DFT results

Calculations on cubic AlRuCrTi (space group F-43m) with DFT-r2SCAN yield an electron DOS effective mass of 2.9 m_e, a N<sub>C</sub> (300 K) of 1.3e+20 cm^-3, an energy separation to the next conduction band of the same spin of 0.48 eV, an exchange splitting between the conduction band minima of the two spin channels of 0.20 eV, an effective mass of holes of 0.29 m_e and a hole density-of-states effective mass of 0.53 m_e.
With r2SCAN+U, we obtain for FrNiPdF5 (space group Imma) an electron DOS effective mass of 5.8 m_e, a N<sub>C</sub> (300 K) of 3.5e+20 cm^-3, an energy separation to the next conduction band of the same spin of 0.12 eV, an effective mass of holes of 1.5 m_e, a hole density-of-states effective mass of 4.1 m_e and an effective density of states at the valence band edge at 300 K of 2.1e+20 cm^-3.